Relaxed structures from a DFT study of Ti on Si's site next to a vacancy of C in SiC (P63mc)

They can include metastable forms and reference structures, such as a clean host or a free molecule. Learned potentials proposed many of the starting structures, and made any amorphous part.

A periodic cell (C199Si199Ti, charge +1, net moment 1 μB), relaxed in DD-r2SCAN (15.1% exact exchange):
399
Lattice="15.3472 0 0 -7.6736 13.291 0 0 0 20.0951" pbc="T T T"
Si -0.001 0.001 -0.001
Si 12.277 0 -0.001
Si -1.536 2.659 -0.001
Si 1.534 2.659 -0.001
Si 4.604 2.659 -0.002
Si 7.674 2.658 -0.002
Si 10.743 2.658 -0.001
Si 3.069 5.317 -0.001
Si 6.139 5.317 -0.001
Si 9.208 5.316 -0.002
Si 4.604 7.975 -0.001
Si 7.673 7.975 -0.002
Si 6.138 10.633 -0.001
C 0 0 1.884
C 3.071 -0.001 1.885
C 6.139 -0.001 1.884
C 9.209 0 1.883
C 12.278 0 1.884
C -1.534 2.658 1.884
C 1.535 2.657 1.884
C 4.605 2.658 1.884
C 7.674 2.658 1.883
C 10.744 2.658 1.884
C -3.069 5.316 1.883
C 0.001 5.315 1.883
C 3.071 5.316 1.884
C 6.14 5.316 1.885
C 9.209 5.316 1.883
C -4.603 7.975 1.884
C -1.533 7.974 1.883
C 1.537 7.974 1.882
C 4.606 7.974 1.884
C 7.674 7.974 1.884
C -6.137 10.632 1.885
C -3.068 10.632 1.884
C 0.002 10.632 1.883
C 3.071 10.632 1.883
C 6.14 10.633 1.884
Si 0 1.773 2.51
Si 3.07 1.772 2.508
Si 6.14 1.773 2.508
Si 9.209 1.772 2.51
Si 12.278 1.772 2.51
Si -1.534 4.43 2.51
Si 1.536 4.43 2.51
Si 4.605 4.43 2.511
Si 7.675 4.43 2.51
Si 10.744 4.43 2.51
Si -3.068 7.087 2.508
Si 0.003 7.087 2.508
Si 3.071 7.088 2.51
Si 6.14 7.088 2.511
Si 9.209 7.087 2.508
Si -4.602 9.746 2.508
Si -1.532 9.745 2.506
Si 1.538 9.745 2.508
Si 4.605 9.746 2.51
Si 7.674 9.746 2.508
Si -6.14 12.405 2.506
Si -3.067 12.403 2.508
Si 0.002 12.404 2.508
Si 3.07 12.404 2.51
Si 6.138 12.405 2.51
C 0.001 1.772 4.402
C 3.071 1.771 4.404
C 6.14 1.772 4.4
C 9.21 1.771 4.402
C 12.279 1.772 4.402
C -1.533 4.43 4.402
C 1.538 4.428 4.402
C 4.607 4.428 4.404
C 7.675 4.429 4.402
C 10.745 4.43 4.402
C -3.067 7.087 4.4
C 0.005 7.085 4.399
C 3.074 7.086 4.402
C 6.142 7.088 4.404
C 9.209 7.087 4.4
C -4.6 9.747 4.407
C -1.529 9.744 4.403
C 1.54 9.744 4.399
C 4.608 9.745 4.402
C 7.676 9.746 4.404
C -6.139 12.405 4.401
C -3.067 12.402 4.407
C 0.002 12.403 4.4
C 3.071 12.404 4.402
C 6.139 12.404 4.402
Si 3.069 -0.001 5.007
Si 6.145 0.003 5.014
Si 9.211 0 5.021
Si 12.277 0 5.021
Si 15.344 0.002 5.017
Si -1.535 2.659 5.021
Si 1.535 2.658 5.02
Si 4.608 2.657 5.021
Si 7.676 2.658 5.02
Si 10.744 2.658 5.021
Si -3.068 5.314 5.021
Si 0.003 5.314 5.02
Si 3.072 5.315 5.022
Si 6.142 5.315 5.022
Si 9.21 5.314 5.02
Si -1.528 7.968 5.015
Si 1.54 7.972 5.02
Si 4.607 7.973 5.022
Si 7.677 7.972 5.021
Si 10.744 7.968 5.014
Si -6.138 10.634 5.007
Si -3.061 10.628 5.009
Si 0.01 10.63 5.015
Si 3.073 10.632 5.02
Si 6.139 10.633 5.02
C -0.002 0.001 6.906
C 3.067 0.002 6.91
C 6.142 0.004 6.899
C 12.278 0 6.907
C -1.534 2.658 6.907
C 1.537 2.655 6.908
C 4.605 2.652 6.911
C 7.675 2.658 6.906
C 10.743 2.658 6.907
C -3.068 5.316 6.907
C 0.005 5.312 6.906
C 3.073 5.312 6.908
C 6.142 5.315 6.909
C 9.209 5.315 6.906
C -1.522 7.965 6.898
C 1.541 7.971 6.905
C 4.61 7.973 6.908
C 7.68 7.977 6.911
C 10.741 7.97 6.899
C -3.047 10.62 6.933
C 0.015 10.626 6.898
C 3.076 10.631 6.906
C 6.143 10.633 6.908
C 9.205 10.634 6.91
C 1.536 13.29 6.907
Si 1.526 0.888 7.529
Si 4.609 0.88 7.528
Si 7.68 0.89 7.535
Si 10.743 0.887 7.535
Si 13.807 0.889 7.534
Si 0 3.543 7.534
Si 3.071 3.542 7.535
Si 6.142 3.542 7.534
Si 9.209 3.544 7.535
Si 12.277 3.544 7.535
Si -1.528 6.194 7.536
Si 1.539 6.199 7.535
Si 4.607 6.201 7.536
Si 7.677 6.201 7.534
Si 10.743 6.195 7.535
Si -3.059 8.816 7.522
Si 0.009 8.855 7.533
Si 3.075 8.859 7.535
Si 6.142 8.861 7.535
Si 9.216 8.859 7.528
Si -4.602 11.518 7.453
Si -1.491 11.533 7.522
Si 1.546 11.518 7.536
Si 4.606 11.52 7.534
Si 7.667 11.526 7.529
C 4.589 0.837 9.425
C 1.52 0.875 9.423
C 7.677 0.896 9.426
C 10.741 0.887 9.426
C 13.805 0.89 9.426
C 0.001 3.537 9.426
C 3.068 3.536 9.427
C 6.134 3.534 9.426
C 9.207 3.545 9.426
C 12.276 3.545 9.426
C -1.526 6.192 9.425
C 1.539 6.198 9.425
C 4.606 6.201 9.426
C 7.68 6.211 9.426
C 10.736 6.194 9.426
C -3.065 8.775 9.392
C 0.008 8.856 9.421
C 3.076 8.859 9.425
C 6.146 8.866 9.427
C 9.243 8.898 9.425
C 1.548 11.516 9.425
C 4.611 11.522 9.426
C 7.676 11.537 9.423
C -1.459 11.558 9.392
Ti -3.242 10.733 9.776
Si 10.742 2.659 10.049
Si -3.067 5.315 10.048
Si 0.005 5.313 10.05
Si 3.071 5.316 10.05
Si -1.521 7.967 10.048
Si 1.541 7.971 10.047
Si 4.605 7.973 10.05
Si 0.014 10.625 10.048
Si 3.075 10.631 10.05
Si 1.537 13.289 10.048
Si 6.16 0.001 10.061
Si 12.272 0.003 10.05
Si 15.325 0.013 10.059
Si 3.026 0.051 10.103
Si 1.532 2.667 10.055
Si 4.594 2.657 10.058
Si 7.677 2.661 10.053
Si 13.807 2.662 10.05
Si 6.136 5.318 10.052
Si 9.208 5.312 10.053
Si -4.594 7.956 10.061
Si 7.67 7.984 10.058
Si 6.13 10.631 10.055
Si 9.142 10.645 10.103
C 6.135 0.002 11.934
C 9.205 0.001 11.931
C 12.273 0.002 11.932
C 15.339 0.005 11.937
C 1.53 2.66 11.934
C 4.6 2.655 11.934
C 7.671 2.66 11.934
C 10.74 2.66 11.931
C 13.808 2.661 11.932
C -3.072 5.319 11.931
C -0.001 5.318 11.932
C 3.069 5.316 11.932
C 6.138 5.317 11.932
C 9.206 5.318 11.934
C -1.539 7.977 11.924
C 1.534 7.975 11.929
C 4.604 7.975 11.932
C 7.675 7.98 11.934
C 10.739 7.977 11.934
C -3.097 10.649 11.902
C -0.004 10.635 11.924
C 3.067 10.633 11.932
C 6.135 10.636 11.934
C 3.053 0.003 11.952
C 9.198 10.645 11.952
Si -1.56 9.761 12.526
Si -0.008 1.779 12.568
Si 3.063 1.789 12.575
Si 6.14 1.772 12.566
Si 9.207 1.773 12.562
Si 12.273 1.775 12.563
Si -1.538 4.434 12.562
Si 1.531 4.437 12.564
Si 4.603 4.433 12.564
Si 7.673 4.431 12.565
Si 10.742 4.432 12.562
Si -3.07 7.09 12.561
Si -0.003 7.093 12.559
Si 3.067 7.09 12.562
Si 6.136 7.088 12.564
Si 9.209 7.088 12.566
Si 1.529 9.747 12.559
Si 4.597 9.747 12.564
Si 7.656 9.744 12.575
Si -4.595 9.756 12.554
Si -6.157 12.415 12.585
Si -3.072 12.392 12.554
Si -0.002 12.404 12.561
Si 3.065 12.406 12.562
Si 6.129 12.409 12.568
C -3.072 7.091 14.448
C -0.003 7.091 14.447
C 3.068 7.09 14.45
C -4.611 9.748 14.448
C 1.531 9.748 14.447
C -1.542 9.751 14.433
C -3.074 12.41 14.448
C -0.003 12.406 14.448
C -0.003 1.774 14.453
C 3.066 1.776 14.456
C 6.137 1.774 14.452
C 9.206 1.773 14.451
C 12.275 1.774 14.451
C -1.537 4.432 14.45
C 1.532 4.432 14.451
C 4.603 4.431 14.451
C 7.672 4.431 14.452
C 10.741 4.432 14.451
C 6.137 7.089 14.451
C 9.206 7.089 14.452
C 4.601 9.748 14.451
C 7.669 9.748 14.456
C -6.144 12.408 14.461
C 3.066 12.406 14.45
C 6.135 12.407 14.453
Si 3.069 0.002 15.076
Si 6.136 0.001 15.071
Si 9.205 0.001 15.072
Si 12.273 0.002 15.074
Si 15.341 0.004 15.08
Si 1.53 2.662 15.077
Si 4.604 2.661 15.076
Si 7.673 2.659 15.074
Si 10.74 2.66 15.073
Si 13.808 2.661 15.074
Si -3.072 5.319 15.072
Si -0.003 5.32 15.072
Si 3.068 5.318 15.073
Si 6.138 5.317 15.074
Si 9.207 5.317 15.074
Si -4.606 7.977 15.071
Si -1.538 7.981 15.064
Si 1.532 7.976 15.07
Si 4.602 7.975 15.073
Si 7.672 7.973 15.076
Si -3.072 10.634 15.065
Si -0.007 10.632 15.064
Si 3.065 10.634 15.072
Si 6.133 10.635 15.077
Si 9.207 10.632 15.076
C 3.068 0.001 16.957
C 6.137 0.001 16.955
C 9.206 0.001 16.955
C 12.275 0.001 16.956
C 15.344 0.002 16.959
C -1.537 2.66 16.956
C 1.533 2.66 16.958
C 4.603 2.659 16.957
C 7.672 2.659 16.956
C 10.741 2.659 16.956
C -3.071 5.318 16.955
C -0.001 5.318 16.955
C 3.068 5.317 16.955
C 6.138 5.317 16.956
C 9.207 5.317 16.956
C -4.606 7.976 16.955
C -1.536 7.977 16.95
C 1.533 7.975 16.954
C 4.603 7.975 16.955
C 7.672 7.975 16.957
C -6.141 10.634 16.957
C -3.071 10.634 16.951
C -0.003 10.633 16.95
C 3.067 10.633 16.955
C 6.137 10.634 16.958
Si 1.533 0.887 17.586
Si 4.604 0.887 17.585
Si 7.672 0.886 17.584
Si 10.741 0.887 17.584
Si 13.809 0.888 17.586
Si -0.002 3.546 17.585
Si 3.068 3.546 17.585
Si 6.138 3.545 17.585
Si 9.207 3.545 17.584
Si 12.276 3.546 17.584
Si -1.536 6.205 17.581
Si 1.533 6.204 17.583
Si 4.603 6.203 17.585
Si 7.673 6.203 17.585
Si 10.742 6.204 17.584
Si -3.07 8.862 17.581
Si -0.002 8.862 17.581
Si 3.068 8.861 17.583
Si 6.137 8.861 17.585
Si 9.208 8.861 17.585
Si -4.604 11.519 17.583
Si -1.536 11.519 17.581
Si 1.532 11.519 17.581
Si 4.601 11.52 17.585
Si 7.672 11.52 17.586
C 1.534 0.886 19.475
C 4.604 0.886 19.475
C 7.673 0.886 19.474
C 10.742 0.886 19.474
C 13.811 0.887 19.475
C -0.001 3.545 19.474
C 3.069 3.545 19.475
C 6.139 3.545 19.475
C 9.208 3.545 19.474
C 12.277 3.545 19.474
C -1.535 6.203 19.472
C 1.535 6.202 19.473
C 4.604 6.203 19.474
C 7.673 6.203 19.475
C 10.743 6.203 19.474
C -3.069 8.861 19.472
C 0 8.861 19.472
C 3.07 8.861 19.473
C 6.139 8.861 19.475
C 9.208 8.861 19.475
C -4.604 11.519 19.474
C -1.535 11.519 19.472
C 1.534 11.519 19.472
C 4.604 11.519 19.474
C 7.673 11.519 19.475
Si 3.07 0 20.093
Si 6.139 0 20.093
Si 9.208 0 20.093
Si -3.069 5.317 20.093
Si 0 5.317 20.093
Si -4.604 7.975 20.093
Si -1.534 7.975 20.091
Si 1.535 7.975 20.092
Si -6.139 10.633 20.093
Si -3.069 10.632 20.091
Si 0 10.632 20.091
Si 3.069 10.633 20.093

A periodic cell (C199Si199Ti), relaxed in DD-r2SCAN (15.1% exact exchange):
399
Lattice="15.3472 0 0 -7.6736 13.291 0 0 0 20.0951" pbc="T T T"
Si -0.001 0.001 0.001
Si 3.07 0 -0.001
Si 12.277 0.001 0
Si -1.536 2.659 0
Si 1.534 2.659 0
Si 4.604 2.658 0
Si 7.674 2.658 -0.001
Si 10.743 2.658 -0.001
Si 3.07 5.316 0
Si 6.139 5.316 0.001
Si 9.209 5.316 -0.001
Si 4.604 7.975 0
Si 7.674 7.974 0
Si -6.138 10.633 -0.001
Si 6.138 10.633 0
C 0.001 -0.001 1.884
C 9.211 -0.001 1.881
C 12.28 -0.001 1.885
C -1.533 2.657 1.885
C 1.537 2.656 1.884
C 4.606 2.657 1.883
C 7.676 2.657 1.883
C 10.745 2.657 1.884
C -3.067 5.314 1.881
C 0.003 5.313 1.882
C 3.072 5.314 1.885
C 6.141 5.315 1.886
C 9.21 5.315 1.883
C -4.601 7.973 1.881
C -1.53 7.969 1.875
C 1.539 7.972 1.88
C 4.608 7.973 1.885
C 7.676 7.973 1.883
C -6.136 10.631 1.882
C -3.064 10.63 1.878
C 0.007 10.631 1.875
C 3.074 10.632 1.882
C 6.142 10.632 1.884
C -4.601 13.289 1.882
C -1.531 13.29 1.881
Si 0.002 1.771 2.512
Si 3.072 1.77 2.511
Si 6.141 1.771 2.509
Si 9.211 1.771 2.511
Si 12.28 1.771 2.512
Si -1.532 4.429 2.511
Si 1.538 4.427 2.512
Si 4.607 4.428 2.514
Si 7.676 4.429 2.512
Si 10.746 4.429 2.511
Si -3.065 7.086 2.507
Si 0.006 7.085 2.506
Si 3.074 7.086 2.512
Si 6.143 7.087 2.514
Si 9.211 7.087 2.509
Si -4.599 9.745 2.506
Si -1.525 9.741 2.498
Si 1.541 9.744 2.506
Si 4.608 9.745 2.512
Si 7.677 9.745 2.511
Si -6.137 12.404 2.509
Si -3.065 12.402 2.506
Si 0.004 12.403 2.507
Si 3.072 12.403 2.511
Si 6.141 12.404 2.512
C 0.003 1.77 4.403
C 3.074 1.767 4.401
C 6.143 1.771 4.398
C 9.212 1.77 4.402
C 12.281 1.771 4.403
C -1.53 4.428 4.402
C 1.541 4.424 4.403
C 4.61 4.425 4.407
C 7.678 4.428 4.402
C 10.747 4.429 4.402
C -3.063 7.086 4.397
C 0.012 7.08 4.395
C 3.078 7.083 4.402
C 6.147 7.086 4.407
C 9.212 7.086 4.398
C -4.595 9.744 4.396
C -1.515 9.735 4.379
C 1.548 9.741 4.395
C 4.613 9.744 4.403
C 7.68 9.745 4.401
C -6.136 12.403 4.397
C -3.063 12.398 4.396
C 0.006 12.401 4.397
C 3.074 12.402 4.402
C 6.143 12.403 4.403
Si 6.144 -0.001 5.013
Si -1.532 2.656 5.023
Si 1.54 2.651 5.024
Si 4.608 2.65 5.026
Si 7.677 2.656 5.022
Si 10.746 2.657 5.023
Si -3.065 5.315 5.022
Si 0.007 5.31 5.022
Si 3.076 5.311 5.025
Si 6.145 5.313 5.026
Si 9.212 5.315 5.022
Si -4.6 7.971 5.013
Si -1.521 7.967 5.009
Si 1.544 7.969 5.019
Si 4.612 7.972 5.025
Si 7.682 7.975 5.026
Si -6.13 10.634 5.016
Si -3.045 10.619 4.997
Si 0.014 10.625 5.009
Si 3.078 10.63 5.022
Si 6.147 10.632 5.024
Si -7.67 13.289 5.022
Si -4.6 13.283 5.016
Si 1.538 13.288 5.022
Si 4.607 13.289 5.023
C 6.143 0.001 6.893
C 12.281 -0.001 6.908
C 1.541 2.646 6.911
C 4.607 2.644 6.916
C -1.532 2.656 6.908
C 7.676 2.656 6.907
C 10.744 2.657 6.908
C -3.066 5.315 6.906
C 0.009 5.306 6.906
C 3.077 5.308 6.91
C 6.146 5.313 6.913
C 9.211 5.315 6.907
C -4.603 7.971 6.893
C -1.513 7.958 6.89
C 1.547 7.968 6.903
C 4.615 7.972 6.91
C 7.688 7.979 6.916
C -6.129 10.635 6.897
C -3.013 10.6 6.869
C 0.025 10.622 6.89
C 3.083 10.63 6.906
C 6.152 10.634 6.911
C -7.67 13.289 6.908
C -4.601 13.281 6.897
C 1.537 13.288 6.906
Si 1.542 0.871 7.535
Si 4.598 0.861 7.535
Si 7.675 0.885 7.535
Si 10.744 0.885 7.536
Si 13.813 0.886 7.536
Si 0.005 3.536 7.536
Si 3.073 3.534 7.538
Si 6.14 3.536 7.537
Si 9.209 3.544 7.536
Si 12.279 3.544 7.536
Si -1.524 6.193 7.534
Si 1.542 6.196 7.535
Si 4.61 6.199 7.537
Si 7.681 6.205 7.537
Si 10.745 6.202 7.535
Si -3.051 8.823 7.506
Si 0.012 8.854 7.528
Si 3.079 8.858 7.535
Si 6.149 8.862 7.538
Si 9.227 8.878 7.535
Si -4.551 11.488 7.504
Si -1.493 11.522 7.506
Si 1.548 11.515 7.534
Si 4.614 11.518 7.536
Si 7.69 11.52 7.535
C 4.565 0.806 9.435
C 1.521 0.866 9.431
C 7.671 0.895 9.426
C 10.738 0.888 9.426
C 13.801 0.893 9.428
C 0.002 3.535 9.428
C 3.067 3.531 9.429
C 6.127 3.528 9.43
C 9.203 3.547 9.427
C 12.274 3.548 9.426
C -1.526 6.195 9.423
C 1.54 6.197 9.425
C 4.606 6.201 9.428
C 7.682 6.221 9.43
C 10.734 6.201 9.426
C -3.068 8.782 9.375
C 0.008 8.856 9.416
C 3.077 8.859 9.425
C 6.149 8.869 9.429
C 9.258 8.935 9.435
C 1.546 11.515 9.423
C 4.613 11.522 9.428
C 7.685 11.541 9.431
C -1.466 11.557 9.375
Ti -3.294 10.763 9.71
Si 12.27 0.003 10.049
Si 10.739 2.661 10.047
Si 13.806 2.663 10.049
Si -3.069 5.322 10.045
Si 0.003 5.312 10.047
Si 3.071 5.312 10.049
Si -1.531 7.979 10.037
Si 1.539 7.972 10.043
Si 4.609 7.975 10.049
Si -0.002 10.628 10.037
Si 3.074 10.632 10.047
Si 1.53 13.288 10.045
Si 15.324 0.014 10.059
Si 4.583 2.632 10.06
Si 1.533 2.653 10.056
Si 7.673 2.658 10.051
Si 6.137 5.318 10.051
Si 9.208 5.317 10.051
Si -4.591 7.973 10.054
Si 7.685 8.006 10.06
Si 6.143 10.637 10.056
Si -6.143 10.72 10.136
Si -4.682 13.251 10.136
Si -1.526 13.28 10.054
C 6.127 0.001 11.934
C 9.2 0.002 11.929
C 12.269 0.004 11.933
C 15.334 0.008 11.943
C 1.526 2.664 11.938
C 4.595 2.654 11.938
C 7.667 2.66 11.934
C 10.737 2.662 11.931
C 13.805 2.664 11.933
C -0.005 5.322 11.931
C 3.066 5.317 11.932
C 6.136 5.318 11.932
C 9.203 5.321 11.934
C 12.272 5.323 11.929
C -4.611 7.984 11.934
C -1.546 7.984 11.918
C 1.53 7.977 11.926
C 4.602 7.977 11.932
C 7.672 7.984 11.938
C -0.014 10.638 11.918
C 3.062 10.634 11.931
C 6.13 10.638 11.938
C -3.118 10.661 11.897
C 3.041 0.022 11.988
C 9.175 10.647 11.988
Si -1.581 9.774 12.512
Si -0.011 1.78 12.569
Si 3.057 1.788 12.585
Si 6.133 1.77 12.564
Si 9.202 1.774 12.56
Si 12.27 1.777 12.561
Si -1.541 4.438 12.559
Si 1.527 4.438 12.562
Si 4.601 4.432 12.561
Si 7.671 4.432 12.563
Si 10.739 4.435 12.56
Si -3.076 7.098 12.556
Si -0.011 7.1 12.553
Si 3.064 7.092 12.559
Si 6.136 7.091 12.561
Si 9.208 7.095 12.564
Si 4.594 9.75 12.562
Si 7.653 9.749 12.585
Si -4.604 9.769 12.556
Si 1.52 9.751 12.553
Si -6.161 12.418 12.605
Si -3.089 12.394 12.556
Si -0.011 12.406 12.556
Si 3.06 12.407 12.559
Si 6.126 12.41 12.569
C 9.203 1.774 14.45
C -1.54 4.435 14.449
C 10.739 4.433 14.45
C -3.076 7.093 14.446
C -0.007 7.094 14.444
C 3.064 7.091 14.448
C -1.548 9.754 14.428
C 1.526 9.75 14.444
C -0.007 12.408 14.446
C 3.063 12.408 14.449
C -0.006 1.777 14.457
C 3.062 1.784 14.468
C 6.133 1.776 14.453
C 12.272 1.775 14.451
C 1.529 4.436 14.452
C 4.601 4.433 14.451
C 7.67 4.433 14.452
C 6.134 7.09 14.451
C 9.202 7.092 14.453
C -4.616 9.75 14.455
C 4.596 9.749 14.452
C 7.659 9.747 14.468
C -6.151 12.412 14.479
C -3.078 12.414 14.455
C 6.131 12.408 14.457
Si 3.066 0.007 15.081
Si 6.131 0.002 15.07
Si 9.201 0.001 15.069
Si 12.27 0.003 15.073
Si 15.336 0.006 15.085
Si 1.527 2.666 15.08
Si 4.601 2.663 15.078
Si 7.669 2.66 15.072
Si 10.738 2.661 15.071
Si 13.806 2.664 15.073
Si -0.006 5.324 15.069
Si 3.065 5.32 15.071
Si 6.135 5.318 15.072
Si 9.204 5.319 15.072
Si 12.273 5.322 15.069
Si -1.542 7.986 15.059
Si 1.528 7.979 15.066
Si 4.599 7.977 15.071
Si 7.668 7.975 15.078
Si 10.737 7.98 15.07
Si -3.077 10.638 15.064
Si -0.014 10.634 15.059
Si 3.06 10.635 15.069
Si 6.128 10.635 15.08
Si 9.201 10.632 15.081
C -1.538 7.979 16.948
C -0.005 10.634 16.948
C 3.066 0.004 16.962
C 6.136 0.002 16.955
C 9.204 0.002 16.953
C 12.273 0.002 16.957
C 15.34 0.004 16.964
C 1.53 2.662 16.961
C 4.602 2.661 16.96
C 7.671 2.66 16.956
C 10.739 2.66 16.955
C 13.808 2.661 16.957
C -0.003 5.32 16.953
C 3.067 5.318 16.955
C 6.136 5.318 16.956
C 9.205 5.318 16.956
C 12.274 5.319 16.953
C 1.532 7.976 16.951
C 4.601 7.976 16.955
C 7.67 7.975 16.96
C 10.74 7.976 16.955
C -3.073 10.635 16.952
C 3.065 10.634 16.953
C 6.133 10.635 16.961
C 9.203 10.634 16.962
Si 1.531 0.889 17.588
Si 4.603 0.888 17.586
Si 7.671 0.887 17.583
Si 10.739 0.888 17.583
Si 13.807 0.889 17.588
Si -0.005 3.548 17.585
Si 3.067 3.547 17.586
Si 6.137 3.546 17.586
Si 9.206 3.546 17.584
Si 12.274 3.547 17.583
Si -1.538 6.206 17.578
Si 1.532 6.205 17.581
Si 4.602 6.204 17.584
Si 7.671 6.203 17.586
Si 10.741 6.205 17.583
Si -3.072 8.863 17.579
Si -0.004 8.863 17.577
Si 3.066 8.862 17.581
Si 6.136 8.862 17.586
Si 9.206 8.861 17.586
Si -4.606 11.52 17.584
Si -1.538 11.52 17.579
Si 1.53 11.52 17.578
Si 4.599 11.521 17.585
Si 7.669 11.521 17.588
C 1.534 0.887 19.477
C 4.604 0.887 19.475
C 7.674 0.887 19.473
C 10.742 0.887 19.473
C 13.81 0.887 19.476
C -0.001 3.545 19.474
C 3.069 3.545 19.475
C 6.139 3.545 19.475
C 9.208 3.544 19.474
C 12.277 3.545 19.473
C -1.535 6.202 19.469
C 1.535 6.202 19.472
C 4.604 6.203 19.475
C 7.673 6.202 19.475
C 10.743 6.202 19.473
C -3.069 8.86 19.47
C 0.001 8.86 19.468
C 3.07 8.861 19.472
C 6.138 8.861 19.475
C 9.208 8.86 19.475
C -4.604 11.519 19.474
C -1.534 11.519 19.47
C 1.535 11.519 19.469
C 4.603 11.52 19.474
C 7.673 11.52 19.477
Si 6.14 -0.001 20.092
Si 9.208 0 20.092
Si -3.069 5.316 20.092
Si 0 5.316 20.092
Si -4.603 7.974 20.092
Si -1.534 7.973 20.088
Si 1.535 7.974 20.091
Si -3.068 10.632 20.09
Si 0.002 10.633 20.088
Si 3.07 10.633 20.092
